Simulation summary

Fe$_{3}$OF$_{5}$ (space group P2$_{1}$) | HSE | sizes of the largest moments within atomic spheres (Fe) 3.85 μB | sizes of the largest moments within atomic spheres (O) 0.18 μB
MgV8O20 (space group Pm) | HSE | sizes of the largest moments within atomic spheres (V) 0.69 μB
RbPbCrF$_{6}$ (space group P3) | HSE | sizes of the largest moments within atomic spheres (Cr) 2.41 μB
CuPO$_{3}$F (space group P$\bar{1}$) | HSE | sizes of the largest moments within atomic spheres (Cu) 0.80 μB